Simulation summary

1. zinc-blende MgSe [F-43m], Ge substituting for Se, 1 in 27: r2SCAN meta-GGA lattice constant a 5.959 Å, mean distance from the doped site to its 4 nearest neighbours 2.676 Å, change in volume per atom 0.600 %